Calculated properties

Within r2SCAN, Pb5(AsO4)3Cl (P63/m) is found to have a calculated smallest direct band-gap energy E<sub>g</sub>,dir of 3.80 eV and a calculated fundamental gap including spin–orbit effects of 3.24 eV.
NbSi (P2<sub>1</sub>3) was studied in r2SCAN, where its plasma frequency ω<sub>p</sub> equals 3.96 eV, its √⟨v_F²⟩ equals 5.06 ×10⁵ m/s and its product of resistivity and mean free path equals 16.6 ×10⁻¹⁶ Ω m².
YbIrO<sub>3</sub> (Cmcm) was studied in HSE06, where its highest Yb on-site moment magnitude within atom-centered spheres equals 0.98 μB.
YAg3Cl7 (Cm) was studied in r2SCAN+rVV10, where its V/N equals 25.2 Å³/atom.
Within r2SCAN, Zr<sub>6</sub>RuPt (I4/mmm) (remark: metallic, and in good metals electrons carry most of the heat) is found to have a K/μ of 2.74, a longitudinal speed of sound of 4.60 km/s, a speed of sound (transverse waves) of 2.28 km/s, an average sound velocity of 2.56 km/s, a Θ<sub>D</sub> of 278 K and an amorphous limit of the lattice thermal conductivity of 0.68 W/m-K.
Within r2SCAN, AgAsS2 (C2/c) is found to have an elastic constant C<sub>44</sub> of 7.5 GPa, an elastic constant C<sub>55</sub> of 12.9 GPa, an elastic constant C<sub>66</sub> of 19.0 GPa, an elastic constant C<sub>15</sub> of -11.6 GPa, an elastic constant C<sub>25</sub> of -3.7 GPa and an elastic constant C<sub>35</sub> of -1.6 GPa.
Within r2SCAN+rVV10, YbAl<sub>2</sub>Cl<sub>8</sub> (I4<sub>1</sub>/acd) is found to have a K/μ of 5.70, a longitudinal speed of sound of 2.67 km/s, a speed of sound (transverse waves) of 1.01 km/s, an average sound velocity of 1.14 km/s, a Θ<sub>D</sub> of 112 K and an amorphous limit of the lattice thermal conductivity of 0.28 W/m-K.
Within r2SCAN+rVV10, Na<sub>3</sub>SbSe<sub>3</sub> (P2<sub>1</sub>3) is found to have an electron band mass of 1.60 m0.
Within r2SCAN, CaTiRh (P4/nmm) is found to have a mean Ca Bader volume of 16.5 Å3, a mean Ti Bader volume of 12.0 Å3 and a mean Rh Bader volume of 38.3 Å3.
Zn<sub>8</sub>Ga<sub>6</sub>Al (R-3) was studied in r2SCAN, where its unscreened Drude plasma energy equals 6.30 eV, its minimum unscreened plasma energy over polarizations equals 6.06 eV, its lowest-energy plasmon equals 13.49 eV, its LSPR quality factor −ε′/ε″ (λ = 633 nm) equals 1.3, its solar energy absorption of an opaque layer equals 16 % and its daylight transmittance of a 10 nm film equals 9 %.
VIBr (P2<sub>1</sub>/m) was studied in HSE06, where its calculated energy gap equals 3.85 eV.
Mg<sub>14</sub>MnAl (Amm2) was studied in r2SCAN, where its ρλ along the worst axis equals 16.9 ×10⁻¹⁶ Ω m² and its spin polarization of the current equals 20 %.
MgTaN<sub>2</sub> (I4<sub>1</sub>/amd) was studied in r2SCAN, where its absolute value of the nuclear quadrupole coupling constant of tantalum equals 731 MHz, its highest nuclear quadrupole resonance frequency of tantalum equals 157 MHz, its electric field gradient V<sub>zz</sub> at N equals 1.53 ×10²¹ V/m², its quadrupole asymmetry parameter for nitrogen equals 0.15, its absolute value of the nuclear quadrupole coupling constant of nitrogen equals 0.754 MHz and its highest nuclear quadrupole resonance frequency of nitrogen equals 0.594 MHz.
BaIrSi<sub>2</sub> (R-3m) was studied in r2SCAN, where its λ at the reflectance dip equals 430 nm and its minimum reflectance of the dip equals 27 %.
Within HSE06, NiCo<sub>2</sub>SiO<sub>4</sub> (Cm) is found to have a calculated smallest direct band-gap energy E<sub>g</sub>,dir of 2.33 eV.
Within r2SCAN, NiGa<sub>2</sub> (Fm-3m) is found to have an elastic constant C<sub>11</sub> of 173 GPa, an elastic constant C<sub>12</sub> of 98.1 GPa and an elastic constant C<sub>44</sub> of 49.2 GPa.